Simulation summary

TaCoRu (P6_3/mmc, #194) was studied in r2SCAN meta-GGA, where its net magnetization equals 0.00 μB per atom.